Simulation summary

Rh solute atom at the [001] symmetric tilt Σ5 (310) grain boundary in face-centred cubic Cu, solute swapped for a Cu atom 3.3 Å from the plane of the boundary, one per 0.81 nm² of boundary area | r2SCAN (remark: this method missed its lab check) | segregation energy relative to a substitutional site in bulk Cu (negative = favorable segregation): 0.02 eV